DFT results

ωB97M-V//r2SCAN+rVV10 run on adsorbed RuO4 on an isolated S-deficient MoS2 monolayer, one out of every 16 upper-face S atoms being absent, coverage 0.72 per nm², reacted: split into RuO3 (unbound) and O (on Mo), 1 Ru-O bond opened (remark: not checked against measurements; other products may be lower) finished: adsorption energy of the reacted state relative to the gas-phase molecule (negative if exothermic) = -4.07 eV
HSE06-D3//r2SCAN+rVV10 run on SF4 adsorbed on hydroxylated monoclinic ZrO2(-111), with 4.5 bridging OH per nm², coverage 0.75 per nm², reacted: split into SF3 (on O and Zr) and F (on Zr), 1 S-F bond opened (remark: not checked against measurements; other products may be lower) finished: adsorption energy of the reacted state relative to the gas-phase molecule (negative if exothermic) = -1.41 eV
r2SCAN+rVV10 run on GaEt3 adsorbed on dried amorphous SiO2, with strained, exposed Si and 1.4 free OH per nm², coverage 0.69 per nm², reacted: split into GaC4H10 (on O) and C2H5 (on Si), 1 Ga-C bond opened (remark: this method missed its lab check; one small patch, and a learned potential made the glass; the surface is metastable, as it has a lower form; other products may be lower) finished: adsorption energy of the reacted state relative to the gas-phase molecule (negative if exothermic) = -3.44 eV
rev-vdW-DF2//r2SCAN+rVV10 run on AsH3 + bare rutile SnO2(110) system, coverage 0.78 per nm², reacted: split into AsH2 (on O) and H (on O), 1 As-H bond opened (remark: not checked against measurements; electrons probably enter the slab's conduction band, so it's sensitive to the cell and method; depends on the slab's thickness; other products may be lower) finished: adsorption energy of the reacted state relative to the gas-phase molecule (negative if exothermic) = -2.25 eV
ωB97M-V//r2SCAN+rVV10 run on acetylacetone (enol) adsorbed on Si0.5Ge0.5(100), with OH on each dimer's Si and H on its Ge, on alternate sides of the row, coverage 0.82 per nm², reacted: 1 of its O on 1 Si, 1 of its C on 1 Ge, inserted into a surface bond, and in the surface 1 Ge-Si bond opened (remark: not checked against measurements; one random arrangement of the alloy; other products may be lower) finished: adsorption energy of the reacted state relative to the gas-phase molecule (negative if exothermic) = -1.27 eV
rev-vdW-DF2 run on Sn(NMe2)4 adsorbed on bare Rh(111), coverage 1.01 per nm², reacted: split into SnC6H18N3 (on Rh) and C2H6N (on Rh), 1 Sn-N bond opened (remark: the same calculation in r2SCAN+rVV10 missed its lab check; other products may be lower) finished: adsorption energy of the reacted state relative to the gas-phase molecule (negative if exothermic) = -4.42 eV
vdW-DF2 run on SiCl4 adsorbed on W(110)-(2×1)-O with 0.5 ML O in threefold hollows, coverage 0.88 per nm², reacted: split into SiCl3 (on O) and Cl (on W), 1 Si-Cl bond opened (remark: not checked against measurements; other products may be lower) finished: adsorption energy of the reacted state relative to the gas-phase molecule (negative if exothermic) = -1.07 eV
r2SCAN+rVV10 run on ZnEt2 adsorbed on bare Co(0001), coverage 0.68 per nm², reacted: split into ZnC2H5 (on Co) and C2H5 (on Co), 1 Zn-C bond opened (remark: this method missed its lab check; other products may be lower) finished: adsorption energy of the reacted state relative to the gas-phase molecule (negative if exothermic) = -2.32 eV